First-principles data

crystal; space group; system; functional; DOS within ~0.4 eV of EF [states/eV per atom]
Co4NiSi10; Immm; at 4 GPa; rSCAN; 0.266
Sc12MnCoTe4; P-62m; -; DFT-PBEsol; 1.016